DFT results

* missing O atom with N added, near the boundary of amorphous Al$_2$O$_3$ on amorphous InGaZn$_4$O$_7$, 0.2 Å deep in a-Al$_2$O$_3$, measured from interface 1: TASK (remark: one site in one model; one charge is only metastable; the glass itself may hold the carrier; includes a wider rearrangement of the stack; the same calculation in HSE06 missed its lab check) Fermi level above the amorphous InGaZn$_4$O$_7$ VBM at which charge states +3 and +2 have equal formation energy -0.13 eV
* α-cristobalite SiO$_2$(101) slab bearing 4.9 single silanols (≡Si-OH) per square nanometer of surface, loss peak (mostly the O-H stretch of OH bonded to Si) in the infrared difference spectrum (after less before, reacting groups only, field normal to the surface, 20 cm-1 line width) of the step O-H* + GaMe3 → O-GaMe2* + CH4, slab model with a cell area of 1.6 nm²: r2SCAN+rVV10 (remark: such values missed their lab check in r2SCAN+rVV10; the product may have lower forms) ω$_{harm}$ 3773 cm-1
* C* on Pd(111), 1.7 C atoms per nm², energetically preferred site: rev-vdW-DF2 lowest of the three vibrational frequencies of C (host atoms fixed) 489 cm-1, C local vibrational mode (LVM) frequency, middle of three, host frozen 559 cm-1, C vibrational frequency (highest of three modes, frozen lattice) 562 cm-1
* surface step CH$_3$CC* + O* → CH$_2$CC* + OH* on the (110) face of tungsten: harmonic transition-state theory on RPBE//rev-vdW-DF2 log10 of the forward reaction rate per site in s⁻¹ at unit coverages and 200 °C -5.8, log10 of the forward reaction rate per site in s⁻¹ at unit coverages and 300 °C -2.6, log10 of the forward reaction rate per site in s⁻¹ at unit coverages and 400 °C -0.3, log10 of the reverse rate constant in s⁻¹ at 300 °C, per site at unit coverages 10.6
* amorphous ZrO2, one H2 molecule, at one cell's lowest site, centred 2.37 Å from the nearest atom of the undisturbed glass, closest contact H to O 2.31 Å: rev-vdW-DF2 on r2SCAN+rVV10 geometries (remark: not checked against measurements; a learned potential made the glass; for the intact gas, which may also react with the glass) solution energy (relative to the free gas, negative if bound) 0.13 eV
* the reaction MoO2(acac)2* + O* → MoO2(acac)* + CH3C(O)2CHC(CH3)O* on Mo(110), acac: acetylacetonate: r2SCAN+rVV10//rev-vdW-DF2 (remark: this method puts whole depositions too far uphill) ΔE$_{rxn}$ (species adsorbed separately) -0.40 eV
* ZnInGaO$_4$ [R3m, no. 160], magnesium at an interstitial site: DFT-r2SCAN nearest-neighbour Mg–O distance, charge state +2 2.03 Å
* atomic F adsorbed on hydroxylated wurtzite ZnO(10-10), with 3.0 terminal OH, 3.0 bridging OH and 3.0 H2O per nm², 0.75 adsorbates per nm²: r2SCAN+rVV10 (remark: a self-trapped state could be lower; the gap nearly closes, so it's sensitive to the cell and method) non-local van der Waals contribution to the adsorption energy -0.09 eV, zero-point vibrational energy difference upon adsorption 0.05 eV, highest harmonic wavenumber of the adsorbate 366 cm-1
* (100) surface of Si$_{0.5}$Ge$_{0.5}$ in the 2×1 reconstruction with one H at each end of every dimer, etch step (*Ge)2(*SiH)GeH + Cl(g) → (*Ge)2(*SiH)Ge• + HCl(g) (Cl• taking H), lateral cell size: 1.22 nm²: r2SCAN+rVV10 (remark: its k-points omit Γ, so the gap may be too wide; one random arrangement of the alloy) slab valence band maximum (VBM) including surface states, relative to vacuum, before reaction -5.06 eV, E$_{LUMO}$ (slab, before reaction, vs. vacuum) -3.38 eV, E$_{HOMO}$ of the reacted slab (E$_{vac}$ = 0, any gas product removed) -4.99 eV, E$_{LUMO}$ of the reacted slab (E$_{vac}$ = 0, any gas product removed) -4.10 eV
* reaction Al(CH3CH(CH2)CH3)3* → Al(CH3CH(CH2)CH3)2* + CH3CH(CH2)CH3* on Al-terminated Al3Ta(110): r2SCAN+rVV10//rev-vdW-DF2 (remark: the same calculation in rev-vdW-DF2 missed its lab check) intrinsic activation energy of the surface step, from the adsorbed reactant 0.04 eV, transition-state energy relative to the gas-phase reactant -1.27 eV
* AlCl overlayer on IrAl(110) with both Al and Ir exposed, periodic surface cell of 1.02 square nanometres: RPBE//rev-vdW-DF2 (remark: not checked against measurements; the surface itself rearranges) average binding energy per adsorbate at 9.8 per nm², with negative meaning bound -2.06 eV
* Ta substituting for Ru at the Σ3 (112)[1$\bar{1}$0] symmetric tilt grain boundary in RuAl with the CsCl structure, solute replacing Ru at 1.3 Å from the GB plane, coverage of 1 atom per 0.87 nm²: DFT-r2SCAN (remark: not checked against measurements; the host has moments that may be an artifact) energy change on moving the solute from a substitutional site in bulk RuAl to the segregation site -0.72 eV
* gas-phase oxidative addition Mo(CH2CHCH2)Cp(CO) + HI → MoH(CH2CHCH2)CpI(CO): ωB97X-D3(BJ) I···H separation in the product after cleavage of this bond 2.78 Å, Mayer bond order of the broken I-H bond in the product 0.00, length of the new molybdenum–iodine bond in the reaction product 2.81 Å, Mo–I Mayer bond order in the product (new bond) 0.87, length of the new molybdenum–hydrogen bond in the reaction product 1.68 Å, Mo–H Mayer bond order in the product (new bond) 0.87
* Cu(111) with adsorbed CH$_2$F$_2$ and no other surface species or termination layer, intact molecule, surface coverage 1.14 nm^-2: rev-vdW-DF2 (remark: the same calculation in r2SCAN+rVV10 missed its lab check) E$_{ads}$ (negative for stable adsorption) -0.17 eV
* reaction chain-C6* → CCCCC* + C* on Si-terminated IrSi(011) (axes b < a < c), chain-C6: a chain of bare carbon atoms: RPBE//rev-vdW-DF2 intrinsic activation energy of the surface step, from the adsorbed reactant 2.28 eV
* isolated neutral N–Ru atom pair, lowest electronic state obtained, classical binary collision, repulsive part of the potential only, energy in the centre-of-mass frame: scalar-relativistic MP2 (remark: not checked against measurements) momentum-transport cross section for collisions at 100 eV 2.34 Å², momentum-transport cross section for collisions at 300 eV 1.49 Å², momentum-transport cross section for collisions at 1000 eV 0.753 Å², momentum-transport cross section for collisions at 3000 eV 0.336 Å²